DFT results

r2SCAN ΔSCF on r2SCAN+rVV10 geometries predicts that an F atom (bonded to Si of the surface) of reacted hexafluorobutadiene (split into C4F5 (on Co and Si) and F (on Si)) on adsorbate-free (111) surface of CoSi2 with Si/Co/Si as its top three atomic layers (at a coverage of 0.91/nm²) (remark: not checked against measurements; other products may be lower) has a core-level F 1s binding-energy shift (relative to F bonded to C in gaseous C4F6, F-C 1.35 Å, after adding the adsorbate-free surface's work function) of -3.92 eV, an initial-state part of the F 1s shift (relative to F bonded to C in gaseous C4F6, F-C 1.35 Å, after adding the adsorbate-free surface's work function) of -1.11 eV and a final-state (screening) part of the F 1s shift (relative to F bonded to C in gaseous C4F6, F-C 1.35 Å, after adding the adsorbate-free surface's work function) of -2.81 eV.
PBEsol ΔSCF on r2SCAN+rVV10 geometries gives an F atom (in F3Si; bonded to Si; one of 2 alike) of reacted SiF4 (split into F3Si (on Hf and O) and F (on Hf)) on bare monoclinic HfO2(001) (coverage 0.95 per nm²) (remark: not checked against measurements; the surface is metastable, as it has a lower form; other products may be lower) a core-level F 1s binding-energy shift (relative to F bonded to Si in gaseous SiF4) of -1.43 eV.